First-principles data

1. InBi2Ga3N6 (P31m): PBE (remark: doubtful: it includes the strain energy of another functional's geometry) E_form 0.26 eV per atom
2. ScTaPtZn (P4mm): PBE E_form -0.45 eV per atom
3. ordered Mg0.25Cd0.25Zn0.5O (Pm): r2SCAN+D3(BJ) (remark: doubtful: it includes the strain energy of another functional's geometry) E_form -1.85 eV per atom
4. Zr5NiSb9 (P4/n): PBE E_form -0.57 eV per atom